With PBEsol ΔSCF on r2SCAN+rVV10 geometries, we obtain for a surface O atom (bonded to Hf, and to W of the adsorbate; 0.9 Å below the adsorbate-free surface's top heavy atom) beside intact adsorbed WF6 on am-HfO<sub>2</sub> with a surface OH concentration of 6.7 per nm² (areal coverage of 0.84 per square nanometer) (remark: its lab check passed, but had no case like this; one small patch, and a learned potential made the glass; partly dissociated, with a bond stretched by over 18%; a bond of the surface opens) a core-level O 1s binding energy (from the vacuum level of the adsorbate-free surface, calibrated to one measured line) of 535.92 eV and a core-level O 1s binding-energy shift (relative to the substrate's own line) of 1.41 eV.